tetragonal Cr5 Cu1 Se8 (I-4m2, No. 119)
functional: HSE06
density of states within about 0.4 eV of the Fermi energy: 0.157 states/eV per atom
spin polarization near the Fermi level: 80.18 %
largest local magnetic moment (spin contribution): 3.451 μ_B

SrMg5 (P4/mmm), neutral Mg vacancy (site 2 of 3), 54-atom cell
functional: MS-PBEl
density of states within about 0.4 eV of the Fermi energy: 0.497 states/eV per atom

sudovikovite (platinum diselenide), neutral oxygen interstitial, 27-atom cell
functional: OFR2
density of states within about 0.4 eV of the Fermi energy: 0.203 states/eV per atom

tetragonal Al1 Sr2 Zn7 (P-4m2, No. 115), neutral interstitial aluminum, 30-atom cell
functional: r2SCAN
density of states within about 0.4 eV of the Fermi energy: 0.403 states/eV per atom

monoclinic Al3 Ni7 (C2/m, No. 12), neutral missing aluminum atom (next to 2 Al and 10 Ni), 30-atom cell
functional: TM
density of states within about 0.4 eV of the Fermi energy: 0.919 states/eV per atom

hexagonal Co5 Y1 (P6/mmm, No. 191), substitutional nickel impurity at the cobalt site (6-fold site), 10% Ni
functional: r2SCAN
density of states within about 0.4 eV of the Fermi energy: 1.001 states/eV per atom
spin polarization near the Fermi level: -71.48 %
total spin moment per cell: 14.65 μ_B
largest local magnetic moment (spin contribution): 1.854 μ_B

monoclinic Al2 Hf3 In1 Ni1 Rh2 (Cm, No. 8), neutral missing aluminum atom, 27-atom cell
functional: HSE06
density of states within about 0.4 eV of the Fermi energy: 0.385 states/eV per atom

tetragonal Pd1 Pt6 Sn1 (P4/mmm, No. 123), neutral missing platinum atom (next to 4 Pd and 8 Pt), 32-atom cell
functional: rev-vdW-DF2
density of states within about 0.4 eV of the Fermi energy: 1.057 states/eV per atom